Crystal & Case & Theory & Remark & Length of the shortest P–C bond at the defect center [Å] \\
\hline
4H-silicon carbide & P_Si-V_Si associate, 4H, q = -3, Cs symmetry & PBEsol at r²SCAN's lattice & the defect has a further local mode, which wasn't calculated & 1.699 \\